Simulation summary

As measured, LiTaO3 (R3c) has a formation enthalpy of -1419.2 kJ/mol, or -2.9418 eV/atom (hexagonal, 298 K). DFT (PBEsol) gives ferroelectric LiTaO3 (space group R3c) (remark: doubtful) an energy of formation of -2.79 eV per atom.
DFT (PBE) gives FePb2 (space group P42/mnm) (remark: doubtful) an energy of formation of 0.40 eV per atom.
PBE+D3(BJ) gives ordered In0.375Ga0.5Al0.125Te (space group P3m1) an energy of formation of -0.28 eV per atom.
DFT (PBEsol) predicts that Li2PbPBi (space group P4mm) has an energy of formation of -0.17 eV per atom.
DFT (PBE) predicts that Pt3Cd3Zn2 (space group Pmm2) (remark: doubtful: it includes the strain energy of another functional's geometry) has an energy of formation of -0.18 eV per atom.
PET-OMAD-S (machine-learned potential) predicts that YScInN3 (space group C2/m) (C2/m-type order, 71% pairs of dissimilar atoms) has an energy of formation of -1.21 eV per atom.
LAK gives Li2AgSbBr6 (space group Fm-3m) (remark: doubtful: it includes the strain energy of another functional's geometry) an energy of formation of -0.93 eV per atom.
BLYP predicts that RuPdNi2Si4 (space group Pm) has an energy of formation of -0.33 eV per atom.